Crystal; Case; Functional; Remark; Result
OH⁺ + TeO2 + 2e⁻ fragmentation channel of gas-phase TeO2(OH) under electron impact; -; r²SCAN-D4//ωB97X-D3(BJ); not checked against measurements; reaction threshold energy from thermochemistry at 0 K 14.60 eV
toluene adsorbed on α-cristobalite SiO2(101) with 4.9 single silanols per nm²; coverage 0.61 per nm², intact; r²SCAN+rVV10; -; "net charge of the adsorbed species by Bader partitioning 0.05 e; change in vacuum level on adsorption -0.20 eV"
gas-phase dissociation SiCl(NMe2)⁻ → SiCl⁻ + NMe2; -; ωB97M-V//ωB97X-D3(BJ); not checked against measurements; dissociation energy at 0 K 3.10 eV
amorphous multicomponent oxide with In, Ga and Zn cations in a mole ratio of 3:1:2; "O atom (bonded to 1 Ga and 3 Zn; 3.64 Å from the defect) at an O vacancy (charge 0; the missing O was bonded to 2 In and 1 Ga; nearest metals Ga at 1.5 Å, In at 1.8 Å, In at 2.5 Å, Ga at 3.4 Å and Zn at 3.5 Å)"; r2SCAN; "not checked against measurements; a learned potential made the glass; with the core hole its sign may differ"; "initial-state O 1s core-level binding energy shift relative to the O average in the defect-free film 0.40 eV; initial-state O 1s core-level shift (CLS) from the same atom's binding energy in the pristine structure -0.13 eV"